First-principles data

V_Cu[0] (site 2 of 5) in NiCu₁₅ (P6̄m2, hexagonal) (48-atom cell, Cu-rich) was studied in PBEsol, where its defect formation energy equals 1.3 eV.
Within r2SCAN+rVV10, Ga_Co[0] (next to 3 Ga and 6 Zr) in Zr₃Co₂Ga₄ (P6̄, hexagonal) (27-atom cell, from the pure elements) (remark: doubtful: it includes the strain energy of another functional's geometry) is found to have a defect formation energy of -0.5 eV.
Within mBEEF, Zn_Cd[0] (site 1 of 3) in Cd₃HgZnS₅ (P1, triclinic) (30-atom cell, from the pure elements) (remark: doubtful: it includes the strain energy of another functional's geometry) is found to have a defect formation energy of -0.2 eV.
Hᵢ[0] in Sc₂IrCo (P4/mmm, tetragonal) (32-atom cell, from the pure elements) was studied in SevenNet-0 (machine-learned potential), where its defect formation energy equals -0.3 eV.
V_Si[0] in Sc₄SiAsS₂ (P2/m, monoclinic) (32-atom cell, from the pure elements) was studied in r2SCAN, where its defect formation energy equals 1.8 eV.
Within r2SCAN, Oᵢ[0] in MoPt₂ (Cmcm, orthorhombic) (36-atom cell, Pt-rich) is found to have a defect formation energy of 1.3 eV.
Within optB88-vdW, Biᵢ[0] in PbBi₂S₄ (R3̄m, rhombohedral) (28-atom cell, from the pure elements) (remark: doubtful: it includes the strain energy of another functional's geometry) is found to have a defect formation energy of 3.0 eV.
Within LDA, v_Si[0] (site 3 of 7) in Sn₈Si₇C (P1, triclinic) (32-atom cell, from the pure elements) is found to have a defect formation energy of 0.3 eV.
Oᵢ[0] in SrNi₄SbAs₂ (P4/mmm, tetragonal) (32-atom cell, from the pure elements) was studied in HSE06 (remark: doubtful: it includes the strain energy of another functional's geometry), where its defect formation energy equals -1.4 eV.
Within r2SCAN+rVV10, Mgᵢ[0] in MgCd₂SnO₄ (Amm2, orthorhombic) (32-atom cell, from the pure elements) (remark: doubtful: it includes the strain energy of another functional's geometry) is found to have a defect formation energy of -0.5 eV.
V_O[0] (next to 1 Ca, 1 Mg and 2 Sc) in CaMgSc₄O₈ (R3m, rhombohedral) (28-atom cell, from the pure elements) was studied in HSE06, where its defect formation energy equals 6.7 eV.
A neutral Pd vacancy in BaPtPd2 (C2/m) (36-atom cell, from the pure elements) was studied in PET-MAD-S 1.6 (machine-learned potential), where its defect formation energy equals 1.4 eV.
Teᵢ[0] in tellurium tetrabromide (P1̄, triclinic) (30-atom cell, Br-rich) was studied in PET-OMat-S+D3(BJ) (machine-learned potential), where its defect formation energy equals 4.3 eV.
Co_Li[0] in lithium cobalt phosphate (C2/c, monoclinic) (42-atom cell, from the pure elements) was studied in GAM (remark: doubtful: it includes the strain energy of another functional's geometry), where its defect formation energy equals 3.7 eV.
Within r2SCAN+rVV10, Hᵢ[0] in germanium monosulfide (Amm2, orthorhombic) (24-atom cell, Ge-rich) is found to have a defect formation energy of 0.7 eV.
Within HSE06, a neutral Cu interstitial in Cd4Zn3Te7 (Imm2) (28-atom cell, from the pure elements) (remark: doubtful: it includes the strain energy of another functional's geometry) is found to have a defect formation energy of 1.9 eV.